Computed values

Calculations on B substituting for Si at the (131) twin boundary in C54 TiSi2 (solute density 1.37 per nm², axis labels chosen so that a < b < c) with PBEsol (remark: not checked against measurements) yield a segregation energy at the most favourable site relative to the corresponding bulk TiSi2 site, negative if bound of -0.85 eV.